Computed values

clean Si(100)-p(2×2) surface with asymmetric dimers, surface Si atom (bonded to 3 Si, and to N of the adsorbate; 0.4 Å below the adsorbate-free surface's top heavy atom; one of 2 alike) beside intact adsorbed Hf(NEtMe)4, coverage 0.42 per nm² | r2SCAN ΔSCF on r2SCAN+rVV10 geometries (remark: its lab check passed, but had no case like this) | Si 2p3/2 binding energy (referenced to the vacuum level of the adsorbate-free surface, calibrated to one measured line) 104.69 eV | XPS chemical shift of Si 2p3/2 from the substrate component 0.44 eV | initial-state contribution to the substrate-referenced silicon 2p3/2 binding-energy shift 0.30 eV | screening component of the substrate-referenced silicon 2p3/2 binding-energy shift 0.14 eV